Simulation summary

YBO2Se in Cmc21, -1.2% uniaxial strain along [010]
functional: HSE06
electron effective mass: 1.22 m₀